Task: estimate the r²SCAN result for orthorhombic HfLa2O5 (space group No. 62) (remark: without LO-TO splitting).
Answer: highest phonon wavenumber at q = 0 (without LO–TO splitting) 660 1/cm

Q: What does r2SCAN+U give for trigonal Co2CaF6 (space group No. 162) (remark: without LO-TO splitting)?
A: The highest phonon wavenumber at q = 0 (without LO–TO splitting) is 463 1/cm.

Task: estimate the r2SCAN+rVV10 result for monoclinic In2Zn3F8 (space group No. 12) (remark: without LO-TO splitting).
Answer: highest phonon wavenumber at q = 0 (without LO–TO splitting) 428 1/cm

Q: What does PBEsol+U give for orthorhombic UPd3Cs2Se6 (space group No. 69) (remark: without LO-TO splitting)?
A: The highest phonon wavenumber at q = 0 (without LO–TO splitting) is 256 1/cm.

Task: estimate the r²SCAN result for monoclinic Rh3CuCa2O8 (space group No. 8) (remark: without LO-TO splitting).
Answer: highest phonon wavenumber at q = 0 (without LO–TO splitting) 620 1/cm

Task: estimate the r²SCAN result for monoclinic MgAg3F6 (space group No. 14) (remark: without LO-TO splitting).
Answer: highest phonon wavenumber at q = 0 (without LO–TO splitting) 468 1/cm

Task: estimate the r2SCAN+U result for monoclinic SnNiAg2F8 (space group No. 10) (remark: without LO-TO splitting).
Answer: highest phonon wavenumber at q = 0 (without LO–TO splitting) 549 1/cm

Task: estimate the r2SCAN+rVV10 result for orthorhombic TiLiK2As2 (space group No. 72) (remark: without LO-TO splitting).
Answer: highest phonon wavenumber at q = 0 (without LO–TO splitting) 346 1/cm

Q: What does r²SCAN give for MgCN2 (space group P63/mmc) (remark: without LO-TO splitting)?
A: The highest phonon wavenumber at q = 0 (without LO–TO splitting) is 2286 1/cm.

Q: What does r²SCAN give for suolunite (Ca2Si2O5(OH)2·H2O) (remark: without LO-TO splitting)?
A: The highest phonon wavenumber at q = 0 (without LO–TO splitting) is 3261 1/cm.

Q: What does r2SCAN+U give for rhombohedral MoVSc2O6 (space group No. 146) (remark: without LO-TO splitting)?
A: The highest phonon wavenumber at q = 0 (without LO–TO splitting) is 649 1/cm.

Task: estimate the r²SCAN result for SrSbF7 (space group P-1) (remark: without LO-TO splitting).
Answer: highest phonon wavenumber at q = 0 (without LO–TO splitting) 693 1/cm

Task: estimate the r²SCAN result for rhombohedral TaLi7O6 (space group No. 146) (remark: without LO-TO splitting).
Answer: highest phonon wavenumber at q = 0 (without LO–TO splitting) 757 1/cm

Q: What does r2SCAN+U give for triclinic VSnMg2O6 (space group No. 1) (remark: without LO-TO splitting)?
A: The highest phonon wavenumber at q = 0 (without LO–TO splitting) is 735 1/cm.

Q: What does r²SCAN give for monoclinic ScNa3F6 (remark: without LO-TO splitting)?
A: The highest phonon wavenumber at q = 0 (without LO–TO splitting) is 517 1/cm.

Q: What does r²SCAN give for monoclinic K3PuO4(OH)2·2H2O (space group No. 14) (remark: without LO-TO splitting)?
A: The highest phonon wavenumber at q = 0 (without LO–TO splitting) is 3573 1/cm.

Q: What does r2SCAN+rVV10 give for orthorhombic AlNaK2As2 (space group No. 72) (remark: without LO-TO splitting)?
A: The highest phonon wavenumber at q = 0 (without LO–TO splitting) is 335 1/cm.

Task: estimate the r²SCAN result for monoclinic AlKF4 (space group No. 11) (remark: without LO-TO splitting).
Answer: highest phonon wavenumber at q = 0 (without LO–TO splitting) 697 1/cm

Q: What does r²SCAN give for orthorhombic NaNO2 (space group No. 44) (remark: without LO-TO splitting)?
A: The highest phonon wavenumber at q = 0 (without LO–TO splitting) is 1367 1/cm.
As measured, it has a highest zone-centre phonon of 1320 cm⁻¹ (ferroelectric, 298 K, A1 internal mode nu1, only TO modes listed).

Task: estimate the r²SCAN result for monoclinic SnLi2O3 (remark: without LO-TO splitting).
Answer: highest phonon wavenumber at q = 0 (without LO–TO splitting) 645 1/cm

Q: What does r²SCAN give for half-Heusler CdLiAs (space group No. 216) (remark: without LO-TO splitting)?
A: The highest phonon wavenumber at q = 0 (without LO–TO splitting) is 264 1/cm.

Q: What does r²SCAN give for LaCrOS2 (space group Pnma) (remark: without LO-TO splitting)?
A: The highest phonon wavenumber at q = 0 (without LO–TO splitting) is 557 1/cm.

Q: What does r2SCAN+U give for orthorhombic CsCoCl3·2H2O (space group No. 54) (remark: without LO-TO splitting)?
A: The highest phonon wavenumber at q = 0 (without LO–TO splitting) is 3544 1/cm.

Q: What does r²SCAN give for tetragonal Fe2HoB2 (space group No. 139) (remark: has imaginary modes; without LO-TO splitting)?
A: The highest phonon wavenumber at q = 0 (without LO–TO splitting) is 554 1/cm.